{"formula": "polar orthorhombic (Pca21) Hf0.5Zr0.5O2 with Sr on 6.25% of the cation sites and Nb on 12.5% of the cation sites", "case": "stress-free, one quasi-random Hf13Zr13Nb4Sr2O64 cell, lowest unconstrained path found for polarization reversal in 32 formula units", "xc": "DFT (LDA)", "remark": "not checked against measurements; its saddle is one of uniform reversal", "polarisation switching barrier [meV per formula unit]": 24.3}
{"formula": "near-interface Si dangling bond (back bonds: 2 Si, 1 O) in HfO2 on Si(001)", "case": "0.4 Å into the Si from interface 1, the upper (001) face of Si against HfO2, total charge 0, reaction: Si-H + H′2 → Si-H′ + HH′", "xc": "r2SCAN+rVV10", "remark": "one path at one site in one model; the same calculation in HSE06 missed its lab check", "reactant-state energy measured from the neutral passivated site and a gas-phase H2 molecule at infinite separation [eV]": 0.10, "ΔETS relative to a lone neutral passivated DB and H2 gas [eV]": 2.15}
{"formula": "CH3CH2OH* dissociating into CH3CHOH* and H* on Mo (110) precovered with 1.1 methylbenzene per square nanometre", "case": "1.75 nm² cell", "xc": "optB88-vdW//rev-vdW-DF2", "remark": "the same calculation in rev-vdW-DF2 missed its lab check on clean surfaces' barriers", "forward barrier Ea,fwd, referenced to the adsorbed reactant [eV]": 0.76, "reverse activation barrier from the separately adsorbed products [eV]": 1.17}
{"formula": "Co(CH2CHCH2)(CO)3(ads) → Co(CO)3(ads) + CH2CHCH2(ads) on CoSi2(111) (Si termination, H precoverage 8.1 nm⁻²)", "case": "1.49 nm² cell", "xc": "harmonic transition-state theory on RPBE//rev-vdW-DF2", "remark": "the layer has a lower arrangement that the search missed; a lower path may have been missed; may be too fast, as any rise to the separated fragments isn't counted; the reactant is unbound in this method, so this means little", "decadic logarithm of the forward rate coefficient in s⁻¹ at 200 °C": 10.2, "decadic logarithm of the forward rate coefficient in s⁻¹ at 300 °C": 10.9, "decadic logarithm of the forward rate coefficient in s⁻¹ at 400 °C": 11.4}
{"formula": "wurtzite GaN with Zn on 37.5% of the cation sites and W on 12.5% of the cation sites", "case": "stress-free, one quasi-random Ga24Zn18W6N48 cell", "xc": "DFT (PBEsol)", "remark": "not checked against measurements", "lattice parameter a [Å]": 3.244, "lattice constant c [Å]": 5.239}
{"formula": "aqueous cleavage of the Si-Si bond of SiF2-Si on an edge of a ten-atom silicon cage capped with H, as on a (100) face (a cluster model of silicon), by OH⁻ with N(CH3)4⁺", "case": "3 further explicit waters, etchant at 1 mol/L, its parts already together, associative path", "xc": "LC-ωPBE-D3(BJ)/SMD//B3LYP-D4", "remark": "this method missed its lab check; the change with temperature is unreliable; rough, as its top isn't a saddle", "log₁₀(k_TST/s⁻¹) per bond (80 °C, [preassociated etchant] = 1 M)": 5.7}
{"formula": "Al4Ca", "sg": "I4/mmm", "case": "interstitial O next to a vacancy of Al, vacancy on the 4e Al site, in a hole beside the vacant site", "xc": "DFT (r2SCAN)", "ΔV_rel, 180-site supercell [Å^3]": -9.3, "d_min(defect–Al) [Å]": 1.78, "O–vacancy-centre distance [Å]": 2.35}
{"formula": "unmodified platinum (111)", "case": "ordered monolayer of the phosphonic acid C6H6F9O3P (R-PO(OH)2 → RPO3H* + ½ H2, R = 1H,1H,2H,2H-perfluorohexyl), 3.75 molecules per nm², 1 per cell", "xc": "r2SCAN+rVV10 on rev-vdW-DF2 geometries", "remark": "this kind of calculation missed its lab check; such changes were mostly too negative", "work function change upon coating [eV]": 0.06}